formula & symmetry & case & functional & result \\
\hline
TiCs$_2$TeO$_6$ & Fm$\bar{3}$m & - & DFT-PBEsol & calculated lowest direct band-gap energy E$_{dir}$ 0.740 eV \\
Nb$_4$N$_5$ & I4/m & under biaxial strain of +1.6% in the (001) plane, other dimensions fixed & DFT-r2SCAN & mean nearest-neighbour distance 2.122 Å; minimum distance from Nb to its nearest neighbors 2.100 Å; distance from niobium to the furthest atom in its first coordination sphere 2.266 Å \\